crystal	space group	system	theory	substitution energy E$_{sub}$ [eV]
Cs3MoO3F3	R3	Ta substituting for Mo, 1 in 4	r2SCAN	-0.6
Y$_{2}$Sc$_{6}$O	Fm$\bar{3}$m	titanium on the yttrium site, 1 in 8	r2SCAN	0.2